Calculated properties

With PBE+rVV10L, we obtain for a 2D form of molybdomenite (lead selenite) (3-layer slab) (remark: doubtful) a mh* (harmonic average over directions) of 2.557 m0.
Calculations on Au substituting for Pd in Pd (Fm-3m) (1 in 27) with r²SCAN (remark: doubtful) yield a density of states within about 0.4 eV of the Fermi energy of 1.480 states/eV per atom.
With PET-OMat-S (machine-learned potential), we obtain for monoclinic CoNi2Al3 (P21/m) (remark: without LO-TO splitting) an ω_max(Γ) of 358 1/cm.
Calculations on a neutral V_{N} center (site 2 of 8) in monoclinic GeSi5N8 (Pm) (28-atom supercell, elemental reference states) with PET-OMat-S (machine-learned potential) yield a defect formation enthalpy ΔHf of 4.58 eV.